First-principles data

We ran r²SCAN on Sn3GaZn4Sr2 [P-4m2, tetragonal] and found that its closest Zn–Sn contact distance is 2.64 Å, its closest Zn–Ga contact distance is 2.71 Å and its closest Sr–Sn contact distance is 3.45 Å.
We ran r²SCAN on CaSr7 [Fm-3m, cubic] and found that its closest Sr–Ca contact distance is 4.28 Å and its shortest Sr–Sr bond length is 4.28 Å.
When ZnAg3Ba2Sb4 [P-4m2, tetragonal] is calculated with r²SCAN+rVV10, the closest Ag–Sb contact distance is 2.73 Å, the closest Zn–Sb contact distance is 2.83 Å and the closest Ba–Sb contact distance is 3.67 Å.
We ran r²SCAN on La2MoSiO8 [P21/c] and found that its closest Si–O contact distance is 1.64 Å, its closest Mo–O contact distance is 1.77 Å and its closest La–O contact distance is 2.37 Å.
When HfK2Br5Cl [I4mm, tetragonal] is calculated with r²SCAN+rVV10, the closest Hf–Cl contact distance is 2.43 Å, the closest Hf–Br contact distance is 2.60 Å and the closest K–Br contact distance is 3.65 Å.
We ran r²SCAN on Co2NbSc [P4/mmm, tetragonal] and found that its closest Nb–Co contact distance is 2.63 Å and its closest Sc–Co contact distance is 2.77 Å.
When ZrSc3B8 [P6/mmm, hexagonal] is calculated with r²SCAN, the shortest B–B bond length is 1.82 Å, the closest Sc–B contact distance is 2.53 Å and the closest Zr–B contact distance is 2.55 Å.
When C9H10F6O5 [P21, monoclinic] is calculated with r²SCAN+rVV10, the closest H–O contact distance is 0.99 Å, the closest C–H contact distance is 1.09 Å, the closest C–O contact distance is 1.22 Å and the closest C–F contact distance is 1.34 Å.
We ran r²SCAN on Zr5Sb4 [P63/mcm, hexagonal] and found that its closest Zr–Sb contact distance is 2.89 Å and its shortest Zr–Zr bond length is 2.97 Å.
We ran r²SCAN+U on Rb2NaFeF6 [Fm-3m] and found that its closest Fe–F contact distance is 1.95 Å, its closest Na–F contact distance is 2.27 Å and its closest Rb–F contact distance is 2.99 Å.
When AuPd5Zr6 [C2/m, monoclinic] is calculated with r²SCAN, the closest Zr–Pd contact distance is 2.84 Å and the closest Zr–Au contact distance is 2.92 Å.
When Cu2Ge [Pnma, orthorhombic] is calculated with r²SCAN, the closest Cu–Ge contact distance is 2.47 Å.
When GaFe5Ta2B2 [P4/mbm, tetragonal] is calculated with r²SCAN, the closest Fe–B contact distance is 2.09 Å, the closest Ta–B contact distance is 2.46 Å and the closest Fe–Ga contact distance is 2.48 Å.
When AgRuSr2N [P4/mmm, tetragonal] is calculated with r²SCAN, the closest Ru–N contact distance is 1.89 Å, the closest Sr–N contact distance is 2.71 Å and the closest Sr–Ag contact distance is 3.31 Å.
When KBCl4 (potassium tetrachloroborate) [P21/m, monoclinic] is calculated with r²SCAN+rVV10, the closest B–Cl contact distance is 1.86 Å and the closest K–Cl contact distance is 3.14 Å.
When PtMg11Sr [C2/m, monoclinic] is calculated with r²SCAN, the closest Mg–Pt contact distance is 2.80 Å, the shortest Mg–Mg bond length is 2.87 Å and the closest Sr–Mg contact distance is 3.59 Å.